Simulation summary

- In5Sb3Se3 (Pmm2): r²SCAN (remark: doubtful: the gap is so narrow that the bands may be inverted) electron effective mass 0.07 m_e
- AgBaNaPbSe4 (I-4): r²SCAN electron effective mass 0.33 m_e